First-principles data

compound & symmetry & system & functional & result \\
\hline
monoclinic zirconia & - & N$_{\mathrm{O}}$–Hf$_{\mathrm{Zr}}$ center, defect charge +2, O site with CN = 3, C1 point symmetry & RPBE at r2SCAN's lattice & N-O bond distance at the defect site 1.394 Å \\
hexagonal La2O3 & P-3m1 & Al on La's site next to N on O's site, charge +2, at a 4-fold site of O, C1 symmetry & RPBE at r2SCAN's lattice & N-O bond distance at the defect site 1.390 Å; average distance between the defect Al atom and 3 neighboring O atoms 1.798 Å \\
bixbyite indium oxide & - & N$_{\mathrm{O}}$–Ga$_{\mathrm{In}}$ center, charge state +3, C1 symmetry & HSE06 at r2SCAN's lattice & N-O bond distance at the defect site 1.236 Å \\